r2SCAN+U+rVV10 run on Mn5CrO12 (space group C2/m) finished: one-dimensional rms displacement of Mn atoms at 0 K = 0.036 angstrom, one-dimensional rms displacement of Cr atoms at 0 K = 0.040 angstrom, one-dimensional rms displacement of O atoms at 0 K = 0.051 angstrom
r2SCAN meta-GGA run on KAu(IO3)4 (space group P1, triclinic) finished: average vibrational frequency of the potassium atoms = 121 1/cm, average vibrational frequency of the gold atoms = 152 1/cm, average vibrational frequency of the iodine atoms = 188 1/cm, average vibrational frequency of the oxygen atoms = 412 1/cm
r2SCAN+U run on AgFeO4 (space group P-1, triclinic), at 300 K finished: intragranular κ_lat along the a axis (grain size 100 nm) = 3.1 W/m·K, b-axis κph within one 100 nm crystallite = 4.1 W/m·K, grain-interior phonon thermal conductivity parallel to c at 100 nm grain size = 3.5 W/m·K
r2SCAN meta-GGA run on MnAl2Se2S2 (space group C2, monoclinic) finished: E_form = -1.12 eV atom⁻¹
r2SCAN meta-GGA run on Ca2Hf7O16 (space group R-3) finished: percentage change in lattice constant a for a volume change of 1% = 0.33, per cent change in c-axis length for a unit-cell volume change of 1 per cent = 0.34
r2SCAN meta-GGA run on ordered Cd0.5Zn0.5SiAs2 (space group I-4, tetragonal) finished: highest polar longitudinal optical phonon frequency = 402 1/cm
HSE06 with spin–orbit coupling run on Cs3TiF7 (space group P4/mbm, tetragonal), valence-band holes finished: Seebeck coefficient at 900 K and a carrier concentration of 1e+18 cm⁻³ = 854 uV/K, Seebeck coefficient at 900 K and a carrier concentration of 1e+19 cm⁻³ = 656 uV/K, Seebeck coefficient at 900 K and a carrier concentration of 1e+20 cm⁻³ = 457 uV/K, Seebeck coefficient at 900 K and a carrier concentration of 1e+21 cm⁻³ = 256 uV/K
r2SCAN meta-GGA run on La2InRhO6 (space group P21/c, monoclinic) finished: static k value = 19.8
PBEsol with spin–orbit coupling run on La2IrPt3Al4 (space group P-4m2, tetragonal) finished: phonon energy at which the cumulative resistivity at 77 K reaches 50% of its total = 9.3 meV
r2SCAN+U run on CaNiP2O7 (space group P-1), at 600 K finished: lattice thermal conductivity along the a axis = 1.9 W/m·K, lattice thermal conductivity κl in the b direction = 2.4 W/m·K, κ_lat (c axis) = 2.0 W/m·K
r2SCAN meta-GGA run on Cs(NH3)NH2 (space group Pnma, orthorhombic) finished: mean Cs on-site force constant = 33 N/m, mean N on-site force constant = 595 N/m, mean H on-site force constant = 247 N/m
r2SCAN with spin–orbit coupling run on NaNbS2 (space group P63/mmc, hexagonal) (remark: The undoped crystal's own electrons and holes change the coefficient by 10 μV/K or more up to 10¹⁹ per cm³ at 900 K, and the second set's often at heavier doping and lower temperature too. Those values hang on the gap, and on giving electrons and holes the same relaxation time. r2SCAN usually makes a gap too narrow. HSE06 gives these bands a gap of 1.12 eV) finished: carrier concentration n = p in the undoped material at 600 K = 4.6e+16 per cm³, carrier concentration n = p in the undoped material at 900 K = 1.2e+18 per cm³
r2SCAN+rVV10 run on C6H6Br3N (space group P21/m, monoclinic) finished: highest lattice vibrational frequency = 3242 1/cm, frequency of the highest longitudinal optical (LO) mode at the Γ point = 3236 1/cm, mean phonon frequency = 1015 1/cm, Debye temperature ΘD based on the mean phonon frequency ⟨ω⟩ = 1947 K, largest frequency gap in the phonon band structure = 1282 1/cm, zero-point energy = 188.8 meV/atom
r2SCAN meta-GGA run on Hf2TiO6 (space group P42/mnm, tetragonal) finished: slope of Eg(T) at T = 300 K = -0.37 meV/K, ΔEg(ZPR) = -610 meV, total bandgap shift (zero-point + thermal) at 300 K = -655 meV, thermal shift of the energy gap on going from 0 to 300 K = -45 meV, mean optical dielectric constant = 5.10
r2SCAN meta-GGA run on stannite Cu2CdSnSe4 (space group I-42m), at 300 K finished: frequency at 50% cumulative lattice thermal conductivity = 25 1/cm, frequency at 90% cumulative lattice thermal conductivity = 66 1/cm
r2SCAN meta-GGA run on PdSeO3 (space group Pnma), at 600 K finished: lattice thermal conductivity (kL) = 3.1 W/m·K, isotopically pure lattice thermal conductivity = 3.2 W/m·K, lattice thermal conductivity including grain-boundary scattering (100 nm grains) = 2.5 W/m·K, phonon thermal diffusivity Dph = 1.1 mm²/s, heat capacity at constant volume (Cv) = 2.75 MJ/(m³ K), mode-heat-capacity-weighted average anharmonic linewidth as a percentage of frequency = 4.0
r2SCAN meta-GGA run on ZnBeSe2 (space group Pmc21, orthorhombic) (remark: signs depend on the cell's orientation) finished: second harmonic generation (SHG) coefficient d33 = 13.9 pm/V, second harmonic generation (SHG) coefficient d32 = -5.74 pm/V, second harmonic generation (SHG) coefficient d31 = -4.17 pm/V
r2SCAN meta-GGA run on trivanadium tetrasulfide (V3S4) (space group P63/m, hexagonal), at 300 K finished: intragranular κ_lat along the a axis (grain size 100 nm) = 2.5 W/m·K, b-axis κph within one 100 nm crystallite = 2.5 W/m·K, grain-interior phonon thermal conductivity parallel to c at 100 nm grain size = 6.2 W/m·K
r2SCAN+U run on LiVPO4 (space group Cmcm, orthorhombic) (remark: without LO-TO splitting) finished: highest optical phonon frequency at Γ = 1143 1/cm
r2SCAN meta-GGA run on BaAlSi5O2N7 (space group P1, triclinic) finished: cell volume per atom = 12.2 Å^3/atom
r2SCAN and r2SCAN+rVV10 run on cesium tetrabromogallate (CsGaBr4) (space group Pnma, orthorhombic) (remark: has imaginary modes) finished: ε∞ = 2.92, refractive index n = 1.71, Δn = 0.008, below-bandgap Fresnel reflectance = 0.069, electronic polarisability = 20.5 Å³ per formula unit, highest polar longitudinal optical phonon frequency = 301 1/cm
r2SCAN meta-GGA run on In3(PO4)2 (space group I-43d, cubic) finished: electron Fröhlich coupling constant = 6.21, Fröhlich α (holes) = 7.46, mean polar LO phonon energy = 34 meV
r2SCAN meta-GGA run on Zn3CrN4 (space group Pmn21) finished: single-crystal elastic constant C11 = 260 GPa, single-crystal elastic constant C12 = 128 GPa, single-crystal elastic constant C13 = 111 GPa, single-crystal elastic constant C22 = 262 GPa, single-crystal elastic constant C23 = 109 GPa, single-crystal elastic constant C33 = 309 GPa
r2SCAN meta-GGA run on cadmium selenate (CdSeO4) (space group Pmn21, orthorhombic) finished: barrier height for polarisation switching, upper bound = 266 meV/atom, polar well depth ΔE per atom (upper bound) = 266 meV/atom, upper bound on the theoretical polarization switching field = 61.4 MV/cm, energy difference ΔE (non-polar reference minus polar structure) = 266 meV/atom
r2SCAN meta-GGA run on Ag2CuAsS4 (space group I-4, tetragonal) finished: mean Ag on-site force constant = 43 N/m, mean Cu on-site force constant = 66 N/m, mean As on-site force constant = 241 N/m, mean S on-site force constant = 125 N/m
r2SCAN meta-GGA run on Ba2CePtO6 (space group Fm-3m) finished: one-dimensional rms displacement of Ba atoms at 298 K = 0.089 angstrom, one-dimensional rms displacement of Ce atoms at 298 K = 0.058 angstrom, one-dimensional rms displacement of Pt atoms at 298 K = 0.051 angstrom, one-dimensional rms displacement of O atoms at 298 K = 0.098 angstrom
r2SCAN meta-GGA run on aluminum oxyfluoride (AlOF) (space group Pnma, orthorhombic), at 600 K finished: frequency at 50% cumulative lattice thermal conductivity = 102 1/cm, frequency at 90% cumulative lattice thermal conductivity = 503 1/cm
r2SCAN meta-GGA run on ordered Ga0.5Al0.5O (space group R-3m, rhombohedral) finished: mean Ga on-site force constant = 103 N/m, mean Al on-site force constant = 354 N/m, mean O on-site force constant = 270 N/m
r2SCAN+rVV10 run on ZnBeTe2 (space group Pmn21, orthorhombic), at 300 K finished: median free path of the heat carriers = 170 nm, median group velocity of heat-carrying phonons = 2.1 km/s, thermal-conductivity-weighted median phonon lifetime = 84 ps
r2SCAN+U run on LiMnO(PO4) (space group P-1, triclinic) finished: highest lattice vibrational frequency = 1171 1/cm, frequency of the highest longitudinal optical (LO) mode at the Γ point = 1142 1/cm, mean phonon frequency = 483 1/cm, Debye temperature ΘD based on the mean phonon frequency ⟨ω⟩ = 926 K, largest frequency gap in the phonon band structure = 143 1/cm, zero-point energy = 89.8 meV/atom
r2SCAN+U run on MgMnTeO6 (space group P-31c, trigonal), at 600 K finished: 50% quantile of the κL-weighted phonon frequency distribution for a 100 nm grain size = 113 1/cm, 90% quantile of the κL-weighted phonon frequency distribution for a 100 nm grain size = 276 1/cm
r2SCAN meta-GGA run on thiospinel CoRh2S4 (space group Fd-3m, cubic), at 300 K finished: median free path of the heat carriers = 170 nm, median group velocity of heat-carrying phonons = 3.1 km/s, thermal-conductivity-weighted median phonon lifetime = 52 ps